Crystal	Symmetry	Method	Remark	Result
K3Ag2F7	Ccce, No. 68	HSE	-	calculated band gap Eg 0.00 eV
LiLaOS	P4/nmm, No. 129	r²SCAN	-	main component Vzz of the EFG tensor at Li 0.008 ×10²¹ V/m²; asymmetry parameter of the electric field gradient at Li 0.00; modulus of the lithium nuclear quadrupole coupling e²Qq/h 0.0075 MHz; highest NQR transition frequency for Li 0.0038 MHz; main component Vzz of the EFG tensor at La 8.88 ×10²¹ V/m²; asymmetry parameter of the electric field gradient at La 0.00
FeCl3	P312	r²SCAN+U+rVV10	-	basal-plane hole effective mass 3.6 m₀
Ni6GaAl	P4/mmm, No. 123	r²SCAN	-	volume per atom 11.0 A^3/atom
LaMnCuGe2	I-4m2, No. 119	r²SCAN	-	main component Vzz of the EFG tensor at La 2.52 ×10²¹ V/m²; asymmetry parameter of the electric field gradient at La 0.00; modulus of the lanthanum nuclear quadrupole coupling e²Qq/h 12.6 MHz; highest NQR transition frequency for La 2.70 MHz; main component Vzz of the EFG tensor at Mn -1.80 ×10²¹ V/m²; asymmetry parameter of the electric field gradient at Mn 0.00
Ca2Pt4Ge3Si	P-4m2, No. 115	r²SCAN	-	unscreened free-carrier plasma energy ħω_p 4.86 eV; smallest eigenvalue of the unscreened plasma frequency tensor 2.04 eV; lowest volume plasmon energy Ep 16.25 eV; Q_LSP (−ε′/ε″) at 633 nm 0.81; solar-weighted absorptance of an optically thick sample 35 %; light transmittance τv of a 10 nm layer 38 %
ScNb2Rh9	P4/mmm, No. 123	r²SCAN	-	reflectance at 450 nm 62 %; reflectance at 550 nm 62 %; reflectance at 633 nm 65 %; reflectance at 650 nm 64 %
Mn3Ni2	P4/mmm	r²SCAN	metallic, and in good metals electrons carry most of the heat	Pugh's ratio B/G 1.56; longitudinal elastic wave velocity (vl) 5.70 km s⁻¹; transverse sound velocity 3.35 km s⁻¹; mean sound velocity vm 3.71 km s⁻¹; T_Debye 472 K; lower limit of lattice thermal conductivity 1.3 W/mK